Calculated properties

LAK on r²SCAN geometries gives a Zn atom (bonded to 4 O; 3.96 Å from the defect) at an O vacancy holding one H (charge +1; as H on metal; the missing O was bonded to 1 In and 2 Zn; nearest metals Zn at 1.8 Å, Zn at 1.9 Å, In at 2.4 Å, In at 3.4 Å and Zn at 3.5 Å) in amorphous In-Zn oxide (In:Zn = 1:1) (remark: such values missed their lab check; a learned potential made the glass) a C_Q(⁶⁷Zn) of -24.8 MHz.
ωB97M-V//ωB97X-D3(BJ) gives the gas-phase protolysis MoCp2Cl2 + HCl → MoCpCl3 + CpH (remark: this method missed its lab check on activation energies; spin-contaminated; part of the path wasn't followed, so the barrier may be higher) a Δ‡H at 298 K (singlet PES, referenced to separated reactants) of 139.4 kJ/mol.
LDA on rescaled PBEsol geometries gives cubic rhodium(3 2 0) surface (Fm-3m) (stepped surface with (110) terraces, unreconstructed) (remark: not checked against measurements) a work function of 4.93 eV. Measurements on Rh (fcc, Fm-3m) find a work function of 4.8 eV (photoelectric).
DFT (r2SCAN) predicts that Cl diffusion in bulk fcc Ir (remark: this method missed its lab check) has an activation energy for diffusion (including any defect formation energy) of 3.19 eV.
hybrid DFT (HSE06) gives a germanium atom occupying a zirconium lattice site complexed with a hafnium atom occupying a zirconium lattice site in monoclinic zirconia (charge -1, spin 1/2, about C1 symmetry, nucleus: O with 3 Zr at 2.09 to 2.17 Å, 2.58 Å from the atom with the most spin) (remark: this charge is never the stable one) a smallest-magnitude principal value of the ¹⁷O hyperfine tensor of -47.2 MHz, an oxygen-17 hyperfine interaction tensor eigenvalue with the middle absolute value of -47.4 MHz, an oxygen-17 hyperfine interaction tensor eigenvalue farthest from zero of -74.3 MHz and an A_iso^core(¹⁷O) of 6.74 MHz.
rev-vdW-DF2 predicts that the band of the bend of SiH bonded to three Si (8 modes per cell) at the reacting site before the step Si-H* + Mo(NtBu)2(NMe2)2 → Si-Mo(NtBu)2(NMe2)* + HNMe2 on Si(100)-(2×1)-H phase with all dimers doubly occupied as H–Si–Si–H (computational cell 1.2 nm² in area) (remark: not checked against measurements) has an IR intensity per cell with the field normal to the surface of 0.8 km/mol.
HSE06+D3(BJ) predicts that H at an O vacancy near the interface of amorphous Al2O3 with SnO(001) (2.7 Å deep in SnO, measured from interface 1) (remark: one site in one model; the passivant doesn't stay bonded at the defect; its depth differs with its charge) has a total spin moment in charge state +3 of 0.00 Bohr magnetons, a distance from the H atom to its nearest bonded neighbor, O, in the +3 charge state of 0.976 Å and an intrinsic atomic orbital (IAO) partial charge of H in charge state +3 of 0.34 e.
DFT (r2SCAN) gives interstitial lithium (Li_i) diffusion in tetragonal iridium oxide (P4_2/mnm) (remark: not checked against measurements) an E_m along [001] of 0.22 eV, a 3D migration barrier of 2.02 eV and a solution energy at the highest saddle point, relative to bulk Li of -1.24 eV.
HSE06 on r²SCAN geometries predicts that an O atom (bonded to 2 Ga and 1 Zn; 3.73 Å from the defect) at an O vacancy holding one H (charge +1; as H on metal; the missing O was bonded to 2 Ga and 1 Zn; nearest metals Ga at 2.1 Å, Zn at 2.4 Å, Ga at 2.5 Å, Ga at 2.6 Å and Zn at 3.2 Å) in amorphous gallium zinc oxide with an atomic Ga:Zn ratio of 2:1 (remark: such values missed their lab check; a learned potential made the glass) has a ¹⁷O quadrupolar coupling constant C_Q of 3.79 MHz.
r²SCAN+rVV10 gives a neutral As atom on N's site in InN(10-10) surface without adsorbates (slab model with a 1.61 nm² lateral cell) an average As–host bond length in the topmost atomic layer of 2.60 Å, a ⟨d(As–host)⟩ for As in atomic layer 2 of 2.55 Å, an average arsenic–host bond length (arsenic in the third atomic layer) of 2.54 Å, a mean As-host bond length, fourth atomic layer of 2.50 Å and a mean As-host bond distance (As in the 6th atomic layer) of 2.50 Å.
hybrid DFT (HSE06) predicts that Cl on O's site in amorphous InGaZnO4 (at an O site originally bonded to Ga at 1.83 Å, Zn at 1.93 Å, Zn at 1.96 Å) (remark: a learned potential made the glass; not checked against measurements; one site in one model; includes a lasting rearrangement of the glass) has a reaction energy for filling the oxygen vacancy with ½Cl2 (charge state 0 → +1, Fermi level at the CBM, negative if favorable) of -3.20 eV and a reaction energy for filling the oxygen vacancy with ½Cl2 (charge state +2 → +1, Fermi level at the CBM, negative if favorable) of -2.58 eV.
binary-encounter-Bethe (BEB) theory on G0W0 levels//ωB97X-D3(BJ) predicts that gaseous NiF(iPr-amd) (name: (N,N'-diisopropylacetamidinato)fluoronickel) (remark: not checked against measurements) has a maximum total electron ionization cross section σ_max of 29.9 Å² and a peak position of the electron-impact ionization cross section of 86 eV.